Calculated properties

When orthorhombic AlCaBO$_4$ in #62 is calculated with PBE0, the calculated smallest valence-to-conduction band separation at the same k-point is 7.85 eV, the D$_{calc}$ is 3.32 g cm⁻³ and the energy relative to competing phases is 41 meV per atom.
We ran r2SCAN on CaSiN2 in Pbca and found that its K$_0$ is 147 GPa.
We ran r2SCAN+U, at 0 K, by one route on rhombohedral WCa$_3$O$_6$ in #146 and found that its spontaneous polarization P$_s$ is 49.3 μC/cm².
When the (21-31) surface of La3Mg3Ni2Zn in P-62m (no spin) is calculated with PBEsol, the E$_{surf}$ is 1.03 J/m².
We ran r2SCAN+rVV10 on Ga3SbBr6 in P21 and found that its volume per atom is 32.6 A^3/atom.
When cubic SnOs$_2$Ti$_3$O in #227 is calculated with r2SCAN, the calculated E$_{gap}$ is 0.00 eV.
We ran r2SCAN+rVV10 on monoclinic Ta$_2$Sn$_2$O$_7$ (100) in #15 and found that its E$_{surf}$ is 0.74 J/m².
When tetragonal AuRhTa$_2$ in #129 is calculated with r2SCAN, the D$_{calc}$ is 16.51 g cm⁻³, the energy relative to competing phases is 71 meV per atom, the atomization energy per atom is 6.47 eV atom⁻¹ and the N(E$_F$) is 0.82 per eV per atom.
When AgS in P63/mmc is calculated with r2SCAN+rVV10, the D$_{calc}$ is 5.36 g cm⁻³, the energy relative to competing phases is 61 meV per atom, the atomization energy per atom is 3.16 eV atom⁻¹ and the N(E$_F$) is 0.29 per eV per atom.
When monoclinic Ga$_9$Ge$_2$BiAs$_6$ in #5 is calculated with r2SCAN, the ΔE$_f$ is -0.24 eV atom⁻¹.
When tetragonal Pt$_9$Cr$_2$Mg (113) in #123 is calculated with RPBE, the DFT (RPBE) adsorption energy for O* is 0.30 eV, the DFT-RPBE CO adsorption energy is -1.48 eV and the RPBE-calculated ΔE$_{ads}$(O) − ΔE$_{ads}$(CO) is 1.78 eV.
When monoclinic MgPtO$_4$H$_2$ in #15 is calculated with HSE06, the calculated E$_{gap}$ is 4.19 eV.